First-principles data

compound  space group  case  method  remark  result  expt.
YSc3O6  R3  -  DFT-r2SCAN  -  V/N 12.3 Å3/atom  -
AlS3SeV  C2/m  -  r²SCAN+rVV10  the magnetic order is undecided  magnetic moment per atom 0.23 μB per atom  -
Mo2O3  Pbcn  -  r²SCANh  -  maximum on-site magnetic moment 0.92 Bohr magnetons; magnetization 0.00 T  -
AlAsIn2P2  P2  -  r²SCAN+rVV10  -  calculated bandgap 0.78 eV  -
VCrNi2  I-4m2  double counting: fixed, bands: pbesol, kelvin: 600  PBEsol+DMFT at 600 K with a fixed double counting, paramagnetic  -  paramagnetic DMFT band gap 0.0 eV; maximum single-axis long-lived local moment of the paramagnetic phase from DMFT 2.29 Bohr magnetons; max. local √⟨m_z²⟩ (DMFT) 2.90 Bohr magnetons  -
K2CuBi  Cmcm  -  r²SCAN+rVV10  -  density 4.39 g/cm³; energy above the convex hull of competing phases 85 meV per atom; cohesive energy Ec 2.42 eV atom⁻¹  -
Be2Sn2As3P  C2  -  r²SCAN+rVV10  -  enthalpy of formation -0.26 eV atom⁻¹  -
BiNi2O6Sc  Pmc2_1  -  r²SCAN+DMFT at 600 K, paramagnetic  -  max. local √⟨m_z²⟩ (DMFT) 1.43 Bohr magnetons; maximum single-axis long-lived local moment of the paramagnetic phase from DMFT 0.77 Bohr magnetons; Eg (DMFT, paramagnetic) 0.0 eV  -
Y2MgPdO5  Pna21  -  DFT-r2SCAN  -  calculated minimum direct band gap 2.00 eV  -
KAl2SbO6  P2/m  -  DFT-r2SCAN  -  calculated minimum direct band gap 3.55 eV  -
Al3NbO6  R-3  -  DFT-r2SCAN  -  calculated minimum direct band gap 0.71 eV  -
ZnCrTiSe3S  Cmcm  -  r²SCAN+rVV10  -  V/N 20.2 Å3/atom  -
Ca3IrLiO6  R-3c  -  DFT-r2SCAN  -  V/N 12.0 Å3/atom  -
O18S6  P-1  -  r²SCAN+D4  -  lattice energy 120.8 kJ/mol  -
ThCo3  Cmcm  (010) surface  DFT-r2SCAN  -  surface energy σ 1.14 J/m2  -
Pd5Tc  C2/m  -  DFT-r2SCAN  -  bulk modulus B 184 GPa  -
CaVC  P1  -  DFT-r2SCAN  -  V/N 20.9 Å3/atom  -
Pd3Sn4  Ibam  no spin  DFT-r2SCAN  -  V/N 20.4 Å3/atom  -
AuGaSiO5  Aem2  -  DFT-r2SCAN  -  density 5.15 g/cm³; energy above the convex hull of competing phases 82 meV per atom; cohesive energy Ec 4.89 eV atom⁻¹  -
C2Ca  I4/mmm  -  DFT-r2SCAN  -  density 2.23 g/cm³; energy above the convex hull of competing phases 94 meV per atom; cohesive energy Ec 5.91 eV atom⁻¹  density = 2.22 g/cm³ (tetragonal, 298 K)
PdS6TaY2  Pnnm  -  r²SCAN+rVV10  -  magnetic moment per atom 0.00 μB per atom  -
MnO5V2  C2/c  -  r²SCAN+U  -  enthalpy of formation -2.36 eV atom⁻¹  -
B2BaO6Ti  P-31c  -  r²SCAN+rVV10  -  bulk modulus B 111 GPa  -
Fe2S8SiZn3  Pc  (100) slab  DFT-r2SCAN  perhaps lowered by a distortion  surface energy σ 0.54 J/m2  -